| Compound | Symmetry | System | Theory | Result |
|---|---|---|---|---|
| Sn3In5Au4 | I-42m | - | HISS | density of states within about 0.4 eV of the Fermi level 0.291 states/eV per atom |
| Ru2Cl5I | Amm2 | Mn substituting for Ru, 1 in 8 | rVV10 | density of states within about 0.4 eV of the Fermi level 0.696 states/eV per atom; spin polarisation near the Fermi level 18.93 %; largest spin moment on one atom 3.539 μB |
| Ru5Co3Ni2 | Amm2 | - | r²SCAN | density of states within about 0.4 eV of the Fermi level 1.115 states/eV per atom; spin polarisation near the Fermi level -20.14 %; largest spin moment on one atom 1.865 μB |
| Ag5Pt7 | P2/m | silver-site zinc (next to 5 Ag and 7 Pt), 1 in 10 | PBEsol | density of states within about 0.4 eV of the Fermi level 0.827 states/eV per atom |
| A15 IrTi3 | - | iridium-site magnesium, 25% Mg | revTPSS | density of states within about 0.4 eV of the Fermi level 1.395 states/eV per atom |
| BiIrY | P31m | - | r2SCAN+D3(BJ) | density of states within about 0.4 eV of the Fermi level 0.437 states/eV per atom |
| Cu2Ag2Pt3 | P-1 | - | r²SCAN | density of states within about 0.4 eV of the Fermi level 0.541 states/eV per atom |
| C14 Laves phase BaNa2 | - | sodium-site magnesium (site 1 of 2), 1 in 24 | r²SCAN | density of states within about 0.4 eV of the Fermi level 0.789 states/eV per atom |
| InZnLa | P63mc | indium-site lead, 1 in 8 | MS1 | density of states within about 0.4 eV of the Fermi level 0.407 states/eV per atom |
| FeU2S5 | C2/c | sulfur-site arsenic (3-fold site), 1 in 20 | PBEsol | density of states within about 0.4 eV of the Fermi level 1.408 states/eV per atom; spin polarisation near the Fermi level 59.47 %; net spin moment of the cell 15.02 μB; largest spin moment on one atom 1.444 μB |
| Fe6B2Si | Immm | neutral iron vacancy (3-fold site), 36-atom cell | TM | density of states within about 0.4 eV of the Fermi level 0.795 states/eV per atom; spin polarisation near the Fermi level -27.10 %; net spin moment of the cell 38.42 μB; largest spin moment on one atom 1.972 μB |
| Nb4GeC2Sb | P-6m2 | neutral niobium vacancy (site 1 of 2), 32-atom cell | PBEsol | density of states within about 0.4 eV of the Fermi level 0.451 states/eV per atom |